Simulation summary

At the r²SCAN+U shifted to the HSE06 gap level, MgCo5(P2O7)4 (P-1) shows a calculated onset above band gap of 0.01 eV, an onset of direct absorption at 10 per μm of 0.39 eV, a direct absorption at 589 nm of 7.2 per μm and an efficiency of an ideal solar cell 0.5 μm thick by direct absorption of 6.3 %.

According to r²SCAN shifted to the HSE06 gap, Ca2ZnP2 (P21/c) has a calculated onset above band gap of 0.41 eV, an onset of direct absorption at 10 per μm of 2.65 eV, a direct absorption at 589 nm of 0.19 per μm and an efficiency of an ideal solar cell 0.5 μm thick by direct absorption of 14.3 %.

At the r²SCAN+rVV10 shifted to the HSE06 gap level, Se (C2/m, monoclinic) shows a calculated onset above band gap of 0.32 eV, an onset of direct absorption at 10 per μm of 1.24 eV, a direct absorption at 589 nm of 67 per μm and an efficiency of an ideal solar cell 0.5 μm thick by direct absorption of 21.3 %.

According to r²SCAN+U shifted to the HSE06 gap, MnFeO3 (Ibca, orthorhombic) has a calculated onset above band gap of 0.32 eV, an onset of direct absorption at 10 per μm of 3.47 eV, a direct absorption at 589 nm of 0.00 per μm and an efficiency of an ideal solar cell 0.5 μm thick by direct absorption of 6.1 %.

According to r²SCAN shifted to the HSE06 gap, Cs2Au2Hg (C2/c, monoclinic) has a calculated onset above band gap of 0.59 eV, an onset of direct absorption at 10 per μm of 1.03 eV, a direct absorption at 589 nm of 46 per μm and an efficiency of an ideal solar cell 0.5 μm thick by direct absorption of 0.3 %.

According to r²SCAN shifted to the HSE06 gap, TiFe4Si3 (P4/mmm) has a calculated onset above band gap of 0.01 eV, an onset of direct absorption at 10 per μm of 1.28 eV, a direct absorption at 589 nm of 33 per μm and an efficiency of an ideal solar cell 0.5 μm thick by direct absorption of 33.0 %.

At the r²SCAN+rVV10 shifted to the HSE06 gap level, YAgPuS4 (Imma, orthorhombic) shows a calculated onset above band gap of 0.19 eV, an onset of direct absorption at 10 per μm of 2.16 eV, a direct absorption at 589 nm of 6.9 per μm and an efficiency of an ideal solar cell 0.5 μm thick by direct absorption of 24.6 %.

According to r²SCAN+U shifted to the HSE06 gap, LiCrV(PO4)2(OH)2 (P1, triclinic) has a calculated onset above band gap of 0.04 eV, an onset of direct absorption at 10 per μm of 3.20 eV, a direct absorption at 589 nm of 0.00 per μm and an efficiency of an ideal solar cell 0.5 μm thick by direct absorption of 9.6 %.

According to r²SCAN+rVV10 shifted to the HSE06 gap, BaLaCuSe3 (Pnma) has a calculated onset above band gap of 0.28 eV, an onset of direct absorption at 10 per μm of 2.95 eV, a direct absorption at 589 nm of 1.8 per μm and an efficiency of an ideal solar cell 0.5 μm thick by direct absorption of 20.3 %.

At the r²SCAN+rVV10 shifted to the HSE06 gap level, K3PaGe2Te6 (C2/m, monoclinic) shows a calculated onset above band gap of 0.25 eV, an onset of direct absorption at 10 per μm of 2.29 eV, a direct absorption at 589 nm of 1.4 per μm and an efficiency of an ideal solar cell 0.5 μm thick by direct absorption of 19.0 %.

At the r²SCAN shifted to the HSE06 gap+SOC level, FrK2Au3Bi2 (R-3m, rhombohedral) shows a calculated onset above band gap of 0.12 eV, an onset of direct absorption at 10 per μm of 1.62 eV, a direct absorption at 589 nm of 38 per μm and an efficiency of an ideal solar cell 0.5 μm thick by direct absorption of 27.3 %.

According to r²SCAN shifted to the HSE06 gap, Li3HfV2S6 (C2/m, monoclinic) has a calculated onset above band gap of 0.03 eV, an onset of direct absorption at 10 per μm of 1.38 eV, a direct absorption at 589 nm of 0.00 per μm and an efficiency of an ideal solar cell 0.5 μm thick by direct absorption of 26.5 %.

At the r²SCAN+rVV10 shifted to the HSE06 gap level, RbSnS4 (P21/c, monoclinic) shows a calculated onset above band gap of 0.22 eV, an onset of direct absorption at 10 per μm of 3.40 eV, a direct absorption at 589 nm of 0.00 per μm and an efficiency of an ideal solar cell 0.5 μm thick by direct absorption of 10.6 %.

According to r²SCAN+U shifted to the HSE06 gap, NiAu2GeO4 (P2/m, monoclinic) has a calculated onset above band gap of 1.63 eV, an onset of direct absorption at 10 per μm of 2.97 eV, a direct absorption at 589 nm of 0.59 per μm and an efficiency of an ideal solar cell 0.5 μm thick by direct absorption of 12.0 %.

According to r²SCAN shifted to the HSE06 gap, RbNa2HgF8 (P-1, triclinic) has a calculated onset above band gap of 0.00 eV, an onset of direct absorption at 10 per μm of 2.69 eV, a direct absorption at 589 nm of 0.00 per μm and an efficiency of an ideal solar cell 0.5 μm thick by direct absorption of 3.5 %.

According to r²SCAN shifted to the HSE06 gap, CrPaSe4 (C2/c, monoclinic) has a calculated onset above band gap of 0.33 eV, an onset of direct absorption at 10 per μm of 1.61 eV, a direct absorption at 589 nm of 29 per μm and an efficiency of an ideal solar cell 0.5 μm thick by direct absorption of 24.8 %.